Computed values

| compound | symmetry | case | theory | result |
|---|---|---|---|---|
| AlLi2Pt | F-43m, No. 216 | (110) surface, 6.4 Å film | HSE06 | work function 3.8 eV |
| BaAuZn2Si | I4mm | (100) surface, 8.8 Å film | LDA | DOS within ~0.2 eV of EF 0.471 states/eV per atom |